DFT results

| formula | symmetry | functional | remark | minimum optical phonon frequency ω_min at the Γ point (imaginary modes negative) [cm^-1] |
|---|---|---|---|---|
| VAg2 | Immm | DFT-PBEsol | not the ground state; doubtful | 101.4 |
| CrMn₂Fe | Fm-3m, cubic | PET-OMat-S (machine-learned potential) | - | 220.7 |